DFT results

Q: What does transition-state theory on r2SCAN+rVV10 (no better than guessing on published processes) give for the initial uptake of dicarbonyl(methylcyclopentadienyl)(nitrosyl)molybdenum with no inhibitor on bare Mo(110) versus amorphous Si3N4 with 4.3 NH2 and 4.3 NH per nm² (precursor at 10 Pa) (remark: this method missed its lab check on sticking probabilities; first steps on ideal surfaces, not a film's selectivity; one patch of a glass that a learned potential made; the slab has a lower form; this approach missed its lab check on selectivity; uptake on Mo(110) may be too high)?
A: The orders of magnitude by which uptake on Mo(110) is faster than on Si₃N₄ at 150 °C is 11.4, the orders of magnitude by which uptake on Mo(110) is faster than on Si₃N₄ at 250 °C is 10.3 and the orders of magnitude by which uptake on Mo(110) is faster than on Si₃N₄ at 350 °C is 9.5.